First-principles data

## TaInSr$_{2}$O$_{6}$ [Fm-3m]
PBE results
hole mass (harmonic mean over directions): 1.285 m_e

## GeC$_{2}$O$_{6}$ [C222]
mBJ results
remark: doubtful
hole mass (harmonic mean over directions): 3.073 m_e

## NaMoCs$_{2}$F$_{6}$ [Fm-3m]
r2SCAN results
remark: doubtful
hole mass (harmonic mean over directions): 8.721 m_e

## ordered InTe$_{0.5}$Se$_{0.5}$ [Cm]
PBE+D3(BJ) results
remark: doubtful: the gap is so narrow that the bands may be inverted
hole mass (harmonic mean over directions): 0.084 m_e

## ScMg$_{4}$RbAs$_{4}$ [P2/m], +3% biaxial strain in the (001) plane
r2SCAN+rVV10 results
hole mass (harmonic mean over directions): 0.288 m_e

## γ-silicon nitride [Fd-3m]
PBE results
remark: doubtful
hole mass (harmonic mean over directions): 0.772 m_e

## ZB indium phosphide, +2% uniaxial strain along [111]
PBEsol results
hole mass (harmonic mean over directions): 0.101 m_e
energy relative to the unstrained cell: 3.334 meV/atom
uniaxial stress, positive in tension: 2.133 GPa
expt.: unstrained InP (F-43m): hole mass = 0.4 m_e (298 K)

## Sn$_{3}$PO$_{4}$F$_{3}$ [R3], +1% biaxial strain in the (0001) plane
LDA results
hole mass (harmonic mean over directions): 2.587 m_e
energy relative to the unstrained cell: 0.406 meV/atom
mean in-plane stress, positive in tension: 0.390 GPa